Calculated properties

Li5Cl4Br in R-3m, #166 | DFT (PBE) | Debye temperature from elastic wave velocities: 375.9 K
Ga2InPAs2 in Imm2, #44 | PET-OMAD-S (machine-learned potential) | Debye temperature from elastic wave velocities: 291.4 K
NbP4 in P4/mmm, #123 | MACE-MPA-0 (machine-learned potential) | Debye temperature from elastic wave velocities: 503.4 K
Ga2InAs3 in P6_3mc, #186 | DFT (r2SCAN) | Debye temperature from elastic wave velocities: 303.5 K